Computed values

LDA gives cubic rocksalt (B1) GaN with beryllium and germanium substituting 8.33% and 8.33% of the cations, respectively (stress-free, one quasi-random Ga40Be4Ge4N48 cell) (remark: the same calculation in r2SCAN+rVV10 missed its lab check) an energy above the wurtzite phase of 850.2 meV per formula unit. LDA predicts that cubic rocksalt (B1) AlN with indium and lanthanum substituting 8.33% and 8.33% of the cations, respectively (stress-free, one quasi-random Al40In4La4N48 cell) (remark: the same calculation in r2SCAN+rVV10 missed its lab check) has an energy above the wurtzite phase of 405.9 meV per formula unit. LDA predicts that (Na, Y) co-doped layered hexagonal ZnO with 4.17% Na and 4.17% Y on the cation sites, layers held flat (stress-free, one quasi-random Zn44Na2Y2O48 cell) (remark: not checked against measurements) has an energy above the wurtzite phase of 97.7 meV per formula unit. r2SCAN gives cubic rocksalt (B1) GaN with beryllium and zirconium substituting 4.17% and 4.17% of the cations, respectively (stress-free, one quasi-random Ga44Be2Zr2N48 cell) (remark: the same calculation in r2SCAN+rVV10 missed its lab check) an energy above the wurtzite phase of 855.7 meV per formula unit.